Within WC, orthorhombic Sr2Cu3AgTe4 in C222, orthorhombic (remark: doubtful: it includes the strain energy of another functional's geometry) is found to have an E_mix (ref. SrAg2Te2 and SrCu2Te2, both I4/mmm) of 15.82 meV atom⁻¹.

orthorhombic Ca2LaSe3 in Immm, orthorhombic was studied in DFT-r2SCAN, where its lattice parameter a equals 4.216 Å, its b lattice parameter equals 6.006 Å, its lattice parameter c equals 12.75 Å, its ρ equals 4.689 g/cm^3 and its nearest-neighbor distance averaged over all atoms equals 2.960 Å.

monoclinic MgPb2As2 in C2/m, monoclinic was studied in HSE12s, where its theoretical Eg equals 0.00 eV.

Within DFT-HSE06, HgZn7S6Te2 in P3m1 (+1% biaxial strain in the (0001) plane) is found to have a theoretical Eg of 1.00 eV.

Measurements on unstrained Pt0.5Ni0.5 (alloy, disordered fcc, Fm-3m) find a band gap of 0 eV (a metal, no gap). NiPt in Pm-3m (on the lattice of NiAl) was studied in DFT-PBEsol, where its theoretical Eg equals 0.00 eV.

Within PBEsol+SOC, trigonal CaCo2O6 in P-31m, trigonal is found to have a net magnetic moment μ of 0.44 μB/atom.

Within DFT-r2SCAN, rhombohedral In4NSb3 in R3m, rhombohedral is found to have a min. optical phonon freq. at Γ (imag. as negative) of 23.68 cm⁻¹.

Mg4Pt3AuGa2 in C2 (+3% biaxial strain in the (001) plane) was studied in DFT-r2SCAN, where its D(E) averaged from about 0.2 eV below to about 0.2 eV above EF equals 0.287 states/eV per atom, its E_strain equals 16.00 meV atom⁻¹ and its mean in-plane stress σ∥ (positive = tensile) equals 4.665 GPa.

Within DFT-PBEsol, tetragonal LuZnGa3 in I4mm, tetragonal (on the lattice of LaZnGa3) (remark: doubtful) is found to have a Drude ħω_p (c-axis component) of 4.595 eV.

Within BEEF-vdW, Ca3Zn in P-6m2 is found to have a B0 of 19 GPa.

Cd2Mg2SeTe3 in R3m was studied in DFT-r2SCAN, where its ρ equals 4.673 g/cm^3, its nearest-neighbor distance averaged over all atoms equals 2.749 Å, its lattice parameter a equals 4.517 Å, its lattice parameter c equals 44.35 Å and its avg. NN distance at the Mg site (4 neighbors) equals 2.750 Å.

AgZnVS3O in P1 was studied in DFT-PBEsol, where its enthalpy of formation equals -0.82 eV/atom.